First-principles data

We ran PET-OMat-S (machine-learned potential) on the tetragonal Tl₂ZnSiTe₄(1 0 0) surface (#121) (4.2 Å film) and found that its surface energy is 0.15 J/m².

When Al substituting for Hg (site 3 of 4) in Mg2Hg4Se3Te3 (P1) (1 in 12) is calculated with HSE06 (remark: doubtful: it includes the strain energy of another functional's geometry), the substitution energy is -0.35 eV.

We ran r²SCAN on the rhombohedral In₂AuCoSb₂(112̄0) surface (#166) (6.7 Å film) and found that its mean distance to the nearest neighbour is 2.583 Å, its distance between the film's outermost nuclei is 5.130 Å and its shortest distance between two atoms is 2.486 Å.

We ran MACE-MPA-0 (machine-learned potential) on the hexagonal Ta₂Co₃Si(101̄0) surface (#194) (12.5 Å film) and found that its surface energy is 2.94 J/m².

When a Mg substitutional on Au (MgAu) in tetragonal TiAu₂ (#139) (10% Mg) is calculated with r²SCAN, the density of states within about 0.4 eV of the Fermi level is 0.568 states/eV per atom, the spin polarisation near the Fermi level is 48.93 %, the net spin moment of the cell is 3.434 μB and the largest spin moment on one atom is 0.770 μB.

When monoclinic In₂Al₆AsPSb₆ (#8) is calculated with r²SCAN, the mean electron mass is 0.12 electron masses.

Measurements on bulk Si (Fd-3m) find a smallest direct gap of 3.34 eV (at zone centre). We ran r²SCAN+rVV10 on the monoclinic silicon(0 1 0) surface (#11) (3.8 Å film, hydrogen-capped) and found that its calculated smallest direct gap is 3.242 eV.

When monoclinic Ga₂BP₃ (#8) is calculated with r²SCAN, the calculated smallest direct gap is 1.717 eV.

When orthorhombic CaNbBi₂O₈ (#65) is calculated with r²SCAN+D3(BJ), the volume is 13.7 Å³ per atom.

We ran PET-OMAD-S (machine-learned potential) on tetragonal Ta₂NbWC₄ (#99) and found that its elastic constant C44 is 92.12 GPa, its Poisson's ratio (Hill average) is 0.303, its longitudinal speed of sound in a polycrystal is 6.132 km/s, its transverse speed of sound in a polycrystal is 3.257 km/s and its elastic Debye temperature is 490.4 K.

We ran PET-MAD-S 1.6+D3(BJ) (machine-learned potential) on monoclinic Ba₄SiCl₄ (#12) and found that its energy of formation is -2.14 eV per atom.

We ran PBEsol on orthorhombic Al₂GaP₂As (#44) and found that its calculated widest gap near the Fermi level is 1.325 eV and its calculated gap between filled and empty levels is 1.325 eV.